near-interface nitrogen vacancy in a-Al2O3/a-Si3N4, distance to interface 2 = 5.2 Å, in a-Si3N4, Si coordination number 3
functional: HSE06
remark: one site in one model; a metastable level; this method missed its lab check; includes rebonding
ε_vert(+2→+1) − E_VBM(a-Si3N4): 2.76 eV
reorganization energy in the final charge state, q = +2 → +1: 2.49 eV
offset ΔQ of the potential energy minima in the configuration coordinate diagram, +2/+1: 9.8 amu^½ Å